Q: What does binary-encounter-Bethe (BEB) theory on Hartree-Fock orbitals with an ωB97M-V threshold give for gaseous RhBr (name: rhodium monobromide) (remark: not checked against measurements; its ionization threshold is unsure; Hartree-Fock's electronic state may differ from DFT's)?
A: The electron-impact total ionization cross section (TICS) at 70 eV is 10.3 Å², the electron-impact total ionization cross section (TICS) at 100 eV is 9.79 Å², the electron-impact total ionization cross section (TICS) at 200 eV is 7.66 Å², the electron-impact total ionization cross section (TICS) at 500 eV is 4.49 Å² and the electron-impact total ionization cross section (TICS) at 1000 eV is 2.72 Å².